Calculated properties

TiN(100) (clean surface), bis(tert-butylimido)bis(dimethylamido)molybdenum adsorbed on a full inhibitor layer of 3-hexyne (bound by hexyne → C6H9* + ½ H2; 2.8 per nm²), less one molecule per cell,, surface cell area 1.78 nm², p = 10 Pa
functional: transition-state theory on r2SCAN+rVV10
remark: not checked against measurements; with estimated vibrations
log10 θeq of the intact molecule at 250 °C, neglecting reactions: -6.4

OCH3-functionalized α-cristobalite SiO2(101) (4.9 groups nm⁻²), aniline adsorbed, surface cell area 1.63 nm², p = 10 Pa
functional: transition-state theory on HSE06-D3(BJ)//r2SCAN+rVV10
remark: not checked against measurements
log10 θeq of the intact molecule at 250 °C, neglecting reactions: -7.3